When LiSn₂Cl₅ [P1] (+1% biaxial strain parallel to (001)) is calculated with DFT-PBEsol, the strain-induced change in total energy is 0.012 meV per atom and the ⟨σ∥⟩ (tension positive) is 0.117 GPa.